DFT results

Within PBEsol + Kubo-Greenwood, amorphous Rh80C20 (melt-quenched, atoms at rest) (remark: the same calculation in r2SCAN missed its lab check on glasses; some light atoms bonded to each other; not fully relaxed; a learned potential made the glass) is found to have a residual resistivity ρ$_{0}$ of 84.6 micro-ohm cm.
Within r²SCAN + Kubo-Greenwood on PBEsol geometries, a random distribution of O on the N sublattice of hafnium nitride [Fm$\bar{3}$m] (12.0 per 100 lattice sites, or 24% of the N sites, atoms at rest, averaged over directions) (remark: not checked against measurements) is found to have a residual resistivity ρ$_{0}$ of 25.5 micro-ohm cm and a residual electrical resistivity normalized by defect concentration of 2.1 μΩ cm per % of sites.
Within PBEsol + Kubo-Greenwood, a random distribution of O on the C sublattice of titanium carbide [Fm$\bar{3}$m] (12.0 per 100 lattice sites, or 24% of the C sites, atoms at rest, averaged over directions) (remark: not checked against measurements) is found to have a residual resistivity ρ$_{0}$ of 57.4 micro-ohm cm and a residual electrical resistivity normalized by defect concentration of 4.8 μΩ cm per % of sites.
Within PBEsol + Kubo-Greenwood, structurally amorphous Ti$_{54}$B$_{36}$N$_{10}$ (melt-quenched, atoms at rest) (remark: the same calculation in r2SCAN missed its lab check on glasses; some light atoms bonded to each other; a learned potential made the glass) is found to have a residual resistivity ρ$_{0}$ of 208 micro-ohm cm.
Within LDA + Kubo-Greenwood on PBEsol geometries, vacancies created by randomly removing Mo atoms in trimolybdenum silicide [Pm$\bar{3}$n] (6.2 per 100 lattice sites, or 8% of the Mo sites, atoms at rest, averaged over directions) (remark: not checked against measurements) is found to have a residual resistivity ρ$_{0}$ of 103 micro-ohm cm and a residual electrical resistivity normalized by defect concentration of 16 μΩ cm per % of sites.
Randomly located carbon interstitial defects (C_i) in nickel monosilicide [Pnma] (3.1 per 100 lattice sites, begun on the site that a learned potential chose, atoms at rest, averaged over directions) was studied in PBEsol + Kubo-Greenwood (remark: not checked against measurements; the interstitials may not be on their most stable site; another site could change it twofold or more; many defects may have changed form on relaxing), where its residual resistivity ρ$_{0}$ equals 80.2 micro-ohm cm and its residual electrical resistivity normalized by defect concentration equals 26 μΩ cm per % of sites.
Disorder due to antisite defects in Ru$_{2}$Si [Pnma] (long-range order parameter 0.74, where 1 is ordered and 0 random, atoms at rest, averaged over directions) was studied in PBEsol + Kubo-Greenwood (remark: not checked against measurements), where its residual resistivity ρ$_{0}$ equals 175 micro-ohm cm.
Antisite disorder in TaSi2 [P6222] (long-range order parameter 0.50, where 1 is ordered and 0 random, atoms at rest, averaged over directions) was studied in PBEsol + Kubo-Greenwood (remark: not checked against measurements; the lattice partly rebuilt itself on relaxing; a cell changed shape, which a film might not allow), where its residual resistivity ρ$_{0}$ equals 163 micro-ohm cm.